Computed values

amorphous InGaZnO_x (In/Ga/Zn molar ratio 1/1/4), O atom (bonded to 2 In and 2 Zn; 1.88 Å from the defect) at interstitial H (charge +1; as a hydroxyl; nearest metals Zn at 2.4 Å, Ga at 2.5 Å, Zn at 2.7 Å, Zn at 2.7 Å and Zn at 2.7 Å); HSE06 on r2SCAN geometries (remark: such values missed their lab check; a learned potential made the glass; includes a lasting rearrangement of the glass); quadrupole coupling C_Q of ¹⁷O 3.22 MHz
a-In-Zn-O (cation ratio In:Zn = 1:3), O atom (bonded to 1 In and 3 Zn; 3.23 Å from the defect) at an O vacancy holding two H (charge +2; as one H on metal and a hydroxyl; the missing O was bonded to 2 In and 2 Zn; nearest metals Zn at 1.8 Å, Zn at 2.3 Å, In at 2.5 Å, In at 2.6 Å and Zn at 2.8 Å); LAK on r2SCAN geometries (remark: such values missed their lab check; a learned potential made the glass); quadrupole coupling C_Q of ¹⁷O -1.67 MHz
reduced-density amorphous InGaZnO4 (ρ = 5.53 g cm⁻³), O atom (bonded to 1 In, 1 Ga and 2 Zn; 3.21 Å from the defect) at an O vacancy holding two H (charge 0; as two H on metals; the missing O was bonded to 4 In; nearest metals In at 2.1 Å, In at 2.3 Å, In at 2.3 Å, In at 2.5 Å and Zn at 3.5 Å); HSE06 on r2SCAN geometries (remark: such values missed their lab check; a learned potential made the glass; the structure isn't a minimum in HSE06); quadrupole coupling C_Q of ¹⁷O -3.50 MHz
a-In-Ga-O (cation ratio In:Ga = 1:1), O atom (bonded to 1 In and 2 Ga; 2.74 Å from the defect) (the lower in coupling of 2 such) at an O vacancy (charge 0; the missing O was bonded to 1 In and 2 Ga; nearest metals Ga at 1.5 Å, Ga at 1.6 Å, In at 2.3 Å, In at 3.5 Å and Ga at 3.6 Å); r2SCAN (remark: such values missed their lab check; a learned potential made the glass; includes a lasting rearrangement of the glass); quadrupole coupling C_Q of ¹⁷O 4.12 MHz; field-gradient asymmetry η 0.53
amorphous InGaZnO_x (In/Ga/Zn molar ratio 2/2/1), O atom (bonded to 2 In and 1 Ga at 1.86 to 2.16 Å), pristine, quenched model 5; r2SCAN (remark: such values missed their lab check; a learned potential made the glass); quadrupole coupling C_Q of ¹⁷O 5.26 MHz; field-gradient asymmetry η 0.35
amorphous In-Ga-Zn oxide (In:Ga:Zn = 2:3:1), O atom (bonded to 3 In and 1 Ga at 2.00 to 2.26 Å), defect-free, quenched sample 1; LAK on r2SCAN geometries (remark: such values missed their lab check; a learned potential made the glass); quadrupole coupling C_Q of ¹⁷O -3.71 MHz
a-Ga-Zn-O (cation ratio Ga:Zn = 1:2), O atom (bonded to 1 Ga and 3 Zn at 1.92 to 2.08 Å), pristine, quenched model 1; LAK on r2SCAN geometries (remark: such values missed their lab check; a learned potential made the glass); quadrupole coupling C_Q of ¹⁷O -1.98 MHz
amorphous InGaZnO_x (In/Ga/Zn molar ratio 10/1/1), O atom (bonded to 3 In and 1 Ga; 3.68 Å from the defect) at an O vacancy (charge +2; the missing O was bonded to 2 In and 1 Ga; nearest metals In at 2.0 Å, In at 2.2 Å, Ga at 2.3 Å, In at 3.6 Å and Zn at 3.8 Å); r2SCAN (remark: such values missed their lab check; a learned potential made the glass; includes a lasting rearrangement of the glass); quadrupole coupling C_Q of ¹⁷O 2.30 MHz; field-gradient asymmetry η 0.53
amorphous InGaZnO_x (In/Ga/Zn molar ratio 2/1/2), O atom (bonded to 2 In and 1 Zn; 2.40 Å from the defect) at an O vacancy (charge +2; the missing O was bonded to 2 In, 1 Ga and 1 Zn; nearest metals Zn at 1.9 Å, Ga at 2.0 Å, In at 2.4 Å, In at 2.6 Å and Ga at 3.3 Å); HSE06 on r2SCAN geometries (remark: such values missed their lab check; a learned potential made the glass); quadrupole coupling C_Q of ¹⁷O -5.55 MHz
amorphous InGaZnO_x (In/Ga/Zn molar ratio 5/1/3), O atom (bonded to 3 In and 1 Zn at 2.02 to 2.40 Å), pristine, quenched model 1; r2SCAN (remark: such values missed their lab check; a learned potential made the glass); quadrupole coupling C_Q of ¹⁷O 3.24 MHz; field-gradient asymmetry η 0.31
amorphous In-Ga-Zn oxide (In:Ga:Zn = 4:2:3), O atom (bonded to 2 In and 2 Zn at 1.97 to 2.15 Å), defect-free, quenched sample 6; r2SCAN (remark: such values missed their lab check; a learned potential made the glass); quadrupole coupling C_Q of ¹⁷O 1.70 MHz; field-gradient asymmetry η 0.28
a-Ga-Zn-O (cation ratio Ga:Zn = 2:1), O atom (bonded to 3 Ga at 1.90 to 2.00 Å), pristine, quenched model 1; HSE06 on r2SCAN geometries (remark: such values missed their lab check; a learned potential made the glass); quadrupole coupling C_Q of ¹⁷O 6.96 MHz
amorphous InGaZnO_x (In/Ga/Zn molar ratio 1/3/6), O atom (bonded to 1 Ga and 3 Zn; 3.57 Å from the defect) at an O vacancy holding one H (charge +1; as H on metal; the missing O was bonded to 1 In and 2 Zn; nearest metals Zn at 1.9 Å, In at 2.1 Å, Zn at 2.4 Å, Zn at 3.0 Å and Zn at 3.0 Å); HSE06 on r2SCAN geometries (remark: such values missed their lab check; a learned potential made the glass); quadrupole coupling C_Q of ¹⁷O -2.18 MHz
amorphous In-Ga-Zn oxide (In:Ga:Zn = 5:1:6), O atom (bonded to 2 In and 1 Zn; to 2 In and 2 Zn without the defect; 2.92 Å from the defect) at an O vacancy holding two H (charge +2; as one H on metal and a hydroxyl; the missing O was bonded to 2 In and 1 Ga; nearest metals Ga at 1.7 Å, In at 2.1 Å, Zn at 3.2 Å, In at 3.3 Å and Zn at 3.4 Å); LAK on r2SCAN geometries (remark: such values missed their lab check; a learned potential made the glass); quadrupole coupling C_Q of ¹⁷O 3.77 MHz
amorphous In-Ga oxide (In:Ga = 1:2), O atom (bonded to 2 In and 2 Ga at 1.87 to 2.38 Å), defect-free, quenched sample 2; r2SCAN with semicore states (remark: such values missed their lab check; a learned potential made the glass); quadrupole coupling C_Q of ¹⁷O 2.84 MHz
amorphous InGaZnO_x (In/Ga/Zn molar ratio 3/1/2), O atom (bonded to 3 In and 1 Zn; 3.92 Å from the defect) at interstitial H (charge +1; as a hydroxyl; nearest metals Zn at 2.4 Å, In at 2.5 Å, In at 2.7 Å, Ga at 3.0 Å and In at 3.0 Å); HSE06 on r2SCAN geometries (remark: such values missed their lab check; a learned potential made the glass); quadrupole coupling C_Q of ¹⁷O -2.79 MHz